Calculated properties

Task: estimate the optB88-vdW result for CaF2-type nickel disilicide(111) (film 18.7 angstroms in thickness).
Answer: density of states within about 0.2 eV of the Fermi level 0.311 states/eV per atom

Q: What does GGA-PBEsol give for a (001) film of Fe2Co (approx. thickness: 12 Å, orientation: {110} (parent cubic basis), substitution: Ru for outermost Fe)?
A: The density of states within about 0.2 eV of the Fermi level is 1.429 states/eV per atom, the spin polarisation near the Fermi level is -24.62 % and the largest spin moment on one atom is 2.542 μB.

Task: estimate the DFT-LDA result for ZrTiN2(11-20) (space group No. 187) (film 7.7 angstroms in thickness).
Answer: density of states within about 0.2 eV of the Fermi level 0.554 states/eV per atom

Task: estimate the GGA-PBEsol result for Hf2MnCo(110) (space group No. 123) (film 4.4 angstroms in thickness) (remark: doubtful).
Answer: density of states within about 0.2 eV of the Fermi level 1.742 states/eV per atom

Q: What does GGA-PBEsol give for Pt2STe(010) (space group No. 11) (film 5.7 angstroms in thickness)?
A: The density of states within about 0.2 eV of the Fermi level is 0.665 states/eV per atom.

Q: What does PBE+D3 give for SnGe2(010) (space group No. 44) (H-terminated 19.3 Å slab) (remark: doubtful)?
A: The density of states within about 0.2 eV of the Fermi level is 0.018 states/eV per atom.

Q: What does DFT-LDA give for TiSSe (space group P3m1)?
A: The density of states within about 0.2 eV of the Fermi level is 0.260 states/eV per atom and the mean Fermi velocity is 3.932 10⁵ m/s.

Q: What does GGA-PBE give for SnGe (space group P3m1)?
A: The density of states within about 0.2 eV of the Fermi level is 0.117 states/eV per atom.

Q: What does GGA-PBEsol give for the (10-11) surface of Al3Ni2 (space group R-3m) (9.5 Å film)?
A: The density of states within about 0.2 eV of the Fermi level is 0.581 states/eV per atom.

Task: estimate the rev-vdW-DF2 result for AuCuSn2(010) (space group No. 58) (film 3.6 angstroms in thickness).
Answer: density of states within about 0.2 eV of the Fermi level 0.535 states/eV per atom

Task: estimate the r²SCAN+SOC result for a sheet of PbGeSi6C6Sn2 (space group No. 6) (1 layer thick).
Answer: density of states within about 0.2 eV of the Fermi level 0.146 states/eV per atom

Task: estimate the GGA-PBEsol result for L10 NiCu (space group No. 123) (remark: doubtful).
Answer: density of states within about 0.2 eV of the Fermi level 1.088 states/eV per atom

Q: What does GGA-PBE give for the (11-20) surface of Ti2CN (space group R-3m) (4.5 Å film)?
A: The density of states within about 0.2 eV of the Fermi level is 0.411 states/eV per atom.

Task: estimate the r²SCAN result for the (100) surface of K2Au3 (space group Immm) (4.8 Å film) (remark: doubtful).
Answer: density of states within about 0.2 eV of the Fermi level 0.229 states/eV per atom

Task: estimate the r²SCAN result for a (110) film of Li2AgCd (~9 Å thick).
Answer: density of states within about 0.2 eV of the Fermi level 0.508 states/eV per atom

Q: What does PBE+D3 give for SrAl2Si2 (space group No. 164)?
A: The density of states within about 0.2 eV of the Fermi level is 0.135 states/eV per atom.

Q: What does DFT-LDA give for CsK3(110) (space group No. 123) (film 7.6 angstroms in thickness) (remark: doubtful)?
A: The density of states within about 0.2 eV of the Fermi level is 0.818 states/eV per atom.

Task: estimate the GGA-PBEsol result for the (100) surface of TaMo (space group Cmmm) (11.2 Å film).
Answer: density of states within about 0.2 eV of the Fermi level 1.156 states/eV per atom

Task: estimate the GGA-PBEsol result for columbium carbide(10-10) (space group No. 194) (film 8.0 angstroms in thickness).
Answer: density of states within about 0.2 eV of the Fermi level 0.469 states/eV per atom

Task: estimate the GGA-PBE result for the (100) surface of Hf3ZrN4 (space group Imm2) (7.9 Å film).
Answer: density of states within about 0.2 eV of the Fermi level 0.574 states/eV per atom

Q: What does DFT-LDA give for Fe3Ge2(11-20) (space group No. 187) (film 3.9 angstroms in thickness)?
A: The density of states within about 0.2 eV of the Fermi level is 1.059 states/eV per atom, the spin polarisation near the Fermi level is -45.24 % and the largest spin moment on one atom is 2.361 μB.

Q: What does r²SCAN give for a sheet of TaSnTe4 (space group P2/m) (2 layers)?
A: The density of states within about 0.2 eV of the Fermi level is 0.340 states/eV per atom.

Q: What does r²SCAN give for TiIrSi2(010) (space group No. 11) (film 4.0 angstroms in thickness)?
A: The density of states within about 0.2 eV of the Fermi level is 0.495 states/eV per atom.

Q: What does GGA-PBE give for PdNiGeSi(100) (space group No. 31) (film 3.5 angstroms in thickness)?
A: The density of states within about 0.2 eV of the Fermi level is 0.513 states/eV per atom.